Arsenic substituting for silicon in SrAg2GeSi (I4mm) (1 out of 5) was studied in BEEF-vdW, where its density of states within about 0.4 eV of the Fermi level equals 0.297 states/eV per atom.